formula, case, theory, mean length of its H-W bonds to the surface before the kick [angstrom], net atomic charge from Bader analysis of the H atom about to be kicked [e], mean Bader charge on the bonded W neighbors before the kick [e]
(110)-oriented tungsten with 21.2 × 10¹⁴ hydrogen atoms/cm² added to its bare surface, "recoil ejection of H from the surface, H recoil perpendicular to and away from the surface, outermost site, 2 H–W surface bonds, cell area 0.85 nm², 0 K", r2SCAN, 1.89, -0.33, 0.52